crystal, space group, functional, remark, total magnetic moment per atom [μB/atom]
SrLaNiO4, P4/mmm, r2SCAN, the magnetic order is undecided, 0.0
tetragonal Pt5ScGe, P4/mmm, r2SCAN, -, 0.0
orthorhombic FeVO4H, Pmn2_1, r²SCAN+U, -, 0.0
monoclinic FeZnBi2O6, Pm, r²SCAN+U, -, 0.0
triclinic Ti3Fe4NiO12, P-1, r²SCAN+U, the magnetic order is undecided, 0.0
hexagonal Co2LiNaO4, P6_3/mmc, r²SCAN+rVV10, -, 0.0
orthorhombic CaPtC2N2, Cmcm, PBE, -, 0.0
tetragonal LiKCs2Br4, P4_2/mcm, r²SCAN+rVV10, -, 0.0
tetragonal HgCs2O2, I4/mmm, PBE, -, 0.0
YScSeS, P3m1, PBE, -, 0.0
monoclinic YLuF6, P2_1/m, r2SCAN, -, 0.0
tetragonal CrTiGe, I4/mmm, r2SCAN, -, 0.0
GdPt2BeSi, I4mm, r2SCAN, -, 0.0
CuPt-ordered InAlP2, R3m, r2SCAN, -, 0.0
Zr15O2, P-3, PBEsol, -, 0.0
orthorhombic FeZrSb, Pnma, r2SCAN, -, 0.0
hexagonal SnCdCa, P-62m, r²SCAN+rVV10, -, 0.0
BiOF, F-43m, HSE06, -, 0.0
LaSeF, P63/mmc, r²SCAN+D4, -, 0.0
α-Bi2Mg3, -, r²SCAN+rVV10, -, 0.0
tetragonal GaLiS2, I-42d, r2SCAN, -, 0.0
orthorhombic TlNa5S4, P2_12_12, r2SCAN, -, 0.0
LiMn2AgAs2, P4222, r2SCAN, -, 0.0
monoclinic Au12Se2S5, P2, r²SCAN+D4, -, 0.0